DFT results

Q: What does phonons alone in r²SCAN, at 300 K give for ZnCu2Zr (Fm-3m, No. 225)?
A: The r2SCAN electron mean free path at room temperature, including any spin-orbit correction is 7.8 nm and the phonon contribution to the electrical resistivity at room temperature at the r2SCAN level, with any spin-orbit coupling (SOC) correction included is 20.60 μΩ-cm.

Task: estimate the the Boltzmann equation for a metal (on r²SCAN's electron-phonon coupling, with PBEsol's spin-orbit correction) result for Hf2ZrC3 (P-3m1).
Answer: r2SCAN electron mean free path at room temperature, including any spin-orbit correction 25.0 nm, phonon contribution to the electrical resistivity at room temperature at the r2SCAN level, with any spin-orbit coupling (SOC) correction included 15.10 μΩ-cm, r2SCAN square-wire resistivity ρ (w = 8 nm, T = 300 K, any SOC correction included) 58.0 μΩ-cm, Drude relaxation time at room temperature (r2SCAN, with any spin-orbit correction) 29.2 fs, resistivity along the most resistive direction divided by that along the least resistive (r²SCAN, any spin-orbit correction included) 1.00 and electrical resistivity due to phonon scattering at room temperature in the direction of highest conductivity (r²SCAN plus any spin-orbit coupling correction) 15.10 μΩ-cm

Q: What does the Boltzmann equation for a metal (on r²SCAN's electron-phonon coupling, with PBEsol's spin-orbit correction) give for V2TaC2 (R-3m, No. 166)?
A: The r2SCAN electron mean free path at room temperature, including any spin-orbit correction is 6.3 nm, the phonon contribution to the electrical resistivity at room temperature at the r2SCAN level, with any spin-orbit coupling (SOC) correction included is 17.64 μΩ-cm, the r2SCAN square-wire resistivity ρ (w = 8 nm, T = 300 K, any SOC correction included) is 30.7 μΩ-cm, the Drude relaxation time at room temperature (r2SCAN, with any spin-orbit correction) is 12.1 fs, the resistivity along the most resistive direction divided by that along the least resistive (r²SCAN, any spin-orbit correction included) is 1.12 and the electrical resistivity due to phonon scattering at room temperature in the direction of highest conductivity (r²SCAN plus any spin-orbit coupling correction) is 16.39 μΩ-cm.

Q: What does the Boltzmann equation for a metal (on r²SCAN's electron-phonon coupling, with PBEsol's spin-orbit correction) give for PbLa2Si2 (Cmmm, No. 65)?
A: The r2SCAN electron mean free path at room temperature, including any spin-orbit correction is 4.4 nm, the intrinsic (phonon-limited) resistivity ρ at room temperature is 52.85 μΩ-cm, the r2SCAN square-wire resistivity ρ (w = 8 nm, T = 300 K, any SOC correction included) is 41.5 μΩ-cm, the Drude relaxation time at room temperature (r2SCAN, with any spin-orbit correction) is 7.8 fs, the resistivity along the most resistive direction divided by that along the least resistive (r²SCAN, any spin-orbit correction included) is 2.87 and the electrical resistivity due to phonon scattering at room temperature in the direction of highest conductivity (r²SCAN plus any spin-orbit coupling correction) is 32.79 μΩ-cm.

Task: estimate the phonons alone in r²SCAN, at 300 K result for V2NbC2 (R-3m, No. 166).
Answer: r2SCAN electron mean free path at room temperature, including any spin-orbit correction 6.7 nm and intrinsic (phonon-limited) resistivity ρ at room temperature 17.08 μΩ-cm

Task: estimate the the Boltzmann equation for a metal (on r²SCAN's electron-phonon coupling, with PBEsol's spin-orbit correction) result for Lu5GeS5 (C2/m, No. 12).
Answer: r2SCAN electron mean free path at room temperature, including any spin-orbit correction 13.4 nm, phonon contribution to the electrical resistivity at room temperature at the r2SCAN level, with any spin-orbit coupling (SOC) correction included 26.52 μΩ-cm, r2SCAN square-wire resistivity ρ (w = 8 nm, T = 300 K, any SOC correction included) 44.2 μΩ-cm, Drude relaxation time at room temperature (r2SCAN, with any spin-orbit correction) 18.6 fs, resistivity along the most resistive direction divided by that along the least resistive (r²SCAN, any spin-orbit correction included) 1.37 and electrical resistivity due to phonon scattering at room temperature in the direction of highest conductivity (r²SCAN plus any spin-orbit coupling correction) 22.65 μΩ-cm

Task: estimate the phonons alone in r²SCAN, at 300 K result for Mo2PrSi2C (P4/mmm, No. 123).
Answer: r2SCAN electron mean free path at room temperature, including any spin-orbit correction 3.5 nm and phonon contribution to the electrical resistivity at room temperature at the r2SCAN level, with any spin-orbit coupling (SOC) correction included 52.68 μΩ-cm

Q: What does phonons alone in r²SCAN, at 300 K give for Ag2CaSi2 (I4/mmm, No. 139)?
A: The r2SCAN electron mean free path at room temperature, including any spin-orbit correction is 17.1 nm and the intrinsic (phonon-limited) resistivity ρ at room temperature is 9.00 μΩ-cm.

Task: estimate the phonons alone in r²SCAN, at 300 K result for Sc4GeS3 (I4/mmm, No. 139).
Answer: r2SCAN electron mean free path at room temperature, including any spin-orbit correction 7.3 nm and phonon contribution to the electrical resistivity at room temperature at the r2SCAN level, with any spin-orbit coupling (SOC) correction included 21.86 μΩ-cm

Task: estimate the the Boltzmann equation for a metal (on r²SCAN's electron-phonon coupling, with PBEsol's spin-orbit correction) result for NiHf6Sb2 (P-62m, No. 189).
Answer: r2SCAN electron mean free path at room temperature, including any spin-orbit correction 4.2 nm, phonon contribution to the electrical resistivity at room temperature at the r2SCAN level, with any spin-orbit coupling (SOC) correction included 46.20 μΩ-cm, r2SCAN square-wire resistivity ρ (w = 8 nm, T = 300 K, any SOC correction included) 20.3 μΩ-cm, Drude relaxation time at room temperature 9.9 fs, resistivity along the most resistive direction divided by that along the least resistive (r²SCAN, any spin-orbit correction included) 13.29 and electrical resistivity due to phonon scattering at room temperature in the direction of highest conductivity (r²SCAN plus any spin-orbit coupling correction) 17.72 μΩ-cm

Q: What does the Boltzmann equation for a metal (on r²SCAN's electron-phonon coupling, with PBEsol's spin-orbit correction) give for Pt3Se4 (R-3m, No. 166)?
A: The r2SCAN electron mean free path at room temperature, including any spin-orbit correction is 7.1 nm, the intrinsic (phonon-limited) resistivity ρ at room temperature is 34.90 μΩ-cm, the r2SCAN square-wire resistivity ρ (w = 8 nm, T = 300 K, any SOC correction included) is 41.5 μΩ-cm, the Drude relaxation time at room temperature (r2SCAN, with any spin-orbit correction) is 13.2 fs, the resistivity along the most resistive direction divided by that along the least resistive (r²SCAN, any spin-orbit correction included) is 5.35 and the electrical resistivity due to phonon scattering at room temperature in the direction of highest conductivity (r²SCAN plus any spin-orbit coupling correction) is 25.44 μΩ-cm.

Q: What does phonons alone in r²SCAN, at 300 K give for Ti6ON2 (P-31m)?
A: The r2SCAN electron mean free path at room temperature, including any spin-orbit correction is 3.9 nm and the intrinsic (phonon-limited) resistivity ρ at room temperature is 50.19 μΩ-cm.

Task: estimate the phonons alone in r²SCAN, at 300 K result for Sr3Pd3Cd (Cmcm).
Answer: r2SCAN electron mean free path at room temperature, including any spin-orbit correction 12.4 nm and phonon contribution to the electrical resistivity at room temperature at the r2SCAN level, with any spin-orbit coupling (SOC) correction included 22.27 μΩ-cm

Task: estimate the phonons alone in r²SCAN, at 300 K result for famatinite-type Cu3AsSe4.
Answer: r2SCAN electron mean free path at room temperature, including any spin-orbit correction 7.9 nm and phonon contribution to the electrical resistivity at room temperature at the r2SCAN level, with any spin-orbit coupling (SOC) correction included 70.37 μΩ-cm

Task: estimate the phonons alone in r²SCAN, at 300 K result for AlZn3Y4 (Pmmm, No. 47).
Answer: r2SCAN electron mean free path at room temperature, including any spin-orbit correction 4.5 nm and phonon contribution to the electrical resistivity at room temperature at the r2SCAN level, with any spin-orbit coupling (SOC) correction included 39.78 μΩ-cm

Task: estimate the phonons alone in r²SCAN, at 300 K result for Zr2ScN3 (I4/mmm, No. 139).
Answer: r2SCAN electron mean free path at room temperature, including any spin-orbit correction 7.4 nm and phonon contribution to the electrical resistivity at room temperature at the r2SCAN level, with any spin-orbit coupling (SOC) correction included 14.14 μΩ-cm

Task: estimate the phonons alone in r²SCAN, at 300 K result for GaZr3C (Cmcm, No. 63).
Answer: r2SCAN electron mean free path at room temperature, including any spin-orbit correction 3.7 nm and phonon contribution to the electrical resistivity at room temperature at the r2SCAN level, with any spin-orbit coupling (SOC) correction included 40.90 μΩ-cm

Task: estimate the the Boltzmann equation for a metal (on r²SCAN's electron-phonon coupling, with PBEsol's spin-orbit correction) result for Pt3BaSi (P4mm, No. 99).
Answer: r2SCAN electron mean free path at room temperature, including any spin-orbit correction 24.9 nm, intrinsic (phonon-limited) resistivity ρ at room temperature 16.97 μΩ-cm, r2SCAN square-wire resistivity ρ (w = 8 nm, T = 300 K, any SOC correction included) 45.3 μΩ-cm, Drude relaxation time at room temperature (r2SCAN, with any spin-orbit correction) 29.1 fs, resistivity along the most resistive direction divided by that along the least resistive (r²SCAN, any spin-orbit correction included) 1.30 and electrical resistivity due to phonon scattering at room temperature in the direction of highest conductivity (r²SCAN plus any spin-orbit coupling correction) 14.35 μΩ-cm

Task: estimate the the Boltzmann equation for a metal (on r²SCAN's electron-phonon coupling, with PBEsol's spin-orbit correction) result for Sn4SbTe7 (P-3m1, No. 164).
Answer: r2SCAN electron mean free path at room temperature, including any spin-orbit correction 2.4 nm, phonon contribution to the electrical resistivity at room temperature at the r2SCAN level, with any spin-orbit coupling (SOC) correction included 166.37 μΩ-cm, r2SCAN square-wire resistivity ρ (w = 8 nm, T = 300 K, any SOC correction included) 142.0 μΩ-cm, Drude relaxation time at room temperature 5.87 fs, resistivity along the most resistive direction divided by that along the least resistive (r²SCAN, any spin-orbit correction included) 2.83 and electrical resistivity due to phonon scattering at room temperature in the direction of highest conductivity (r²SCAN plus any spin-orbit coupling correction) 130.53 μΩ-cm

Q: What does the Boltzmann equation for a metal (on r²SCAN's electron-phonon coupling, with PBEsol's spin-orbit correction) give for HfBeSi (P63/mmc)?
A: The r2SCAN electron mean free path at room temperature, including any spin-orbit correction is 30.3 nm, the phonon contribution to the electrical resistivity at room temperature at the r2SCAN level, with any spin-orbit coupling (SOC) correction included is 20.41 μΩ-cm, the r2SCAN square-wire resistivity ρ (w = 8 nm, T = 300 K, any SOC correction included) is 65.2 μΩ-cm, the Drude relaxation time at room temperature (r2SCAN, with any spin-orbit correction) is 58.9 fs, the resistivity anisotropy ρ_max/ρ_min is 1.27 and the e-ph-limited resistivity at room temperature, minimised over current direction is 17.50 μΩ-cm.

Task: estimate the phonons alone in r²SCAN, at 300 K result for ZnCuBa2 (P63/mmc, No. 194).
Answer: r2SCAN electron mean free path at room temperature, including any spin-orbit correction 4.8 nm and phonon contribution to the electrical resistivity at room temperature at the r2SCAN level, with any spin-orbit coupling (SOC) correction included 48.18 μΩ-cm

Q: What does the Boltzmann equation for a metal (on r²SCAN's electron-phonon coupling, with PBEsol's spin-orbit correction) give for Sc3SbTe2 (Immm)?
A: The r2SCAN electron mean free path at room temperature, including any spin-orbit correction is 4.8 nm, the intrinsic (phonon-limited) resistivity ρ at room temperature is 33.38 μΩ-cm, the r2SCAN square-wire resistivity ρ (w = 8 nm, T = 300 K, any SOC correction included) is 38.2 μΩ-cm, the Drude relaxation time at room temperature (r2SCAN, with any spin-orbit correction) is 8.7 fs, the resistivity along the most resistive direction divided by that along the least resistive (r²SCAN, any spin-orbit correction included) is 1.44 and the electrical resistivity due to phonon scattering at room temperature in the direction of highest conductivity (r²SCAN plus any spin-orbit coupling correction) is 28.81 μΩ-cm.

Task: estimate the phonons alone in r²SCAN, at 300 K result for La8Ge5Se (I-4, No. 82).
Answer: r2SCAN electron mean free path at room temperature, including any spin-orbit correction 1.2 nm and phonon contribution to the electrical resistivity at room temperature at the r2SCAN level, with any spin-orbit coupling (SOC) correction included 305.55 μΩ-cm

Task: estimate the the Boltzmann equation for a metal (on r²SCAN's electron-phonon coupling, with PBEsol's spin-orbit correction) result for NbW2B4 (Immm).
Answer: r2SCAN electron mean free path at room temperature, including any spin-orbit correction 6.5 nm, phonon contribution to the electrical resistivity at room temperature at the r2SCAN level, with any spin-orbit coupling (SOC) correction included 16.61 μΩ-cm, r2SCAN square-wire resistivity ρ (w = 8 nm, T = 300 K, any SOC correction included) 26.3 μΩ-cm, Drude relaxation time at room temperature 8.07 fs, resistivity along the most resistive direction divided by that along the least resistive (r²SCAN, any spin-orbit correction included) 1.19 and electrical resistivity due to phonon scattering at room temperature in the direction of highest conductivity (r²SCAN plus any spin-orbit coupling correction) 15.15 μΩ-cm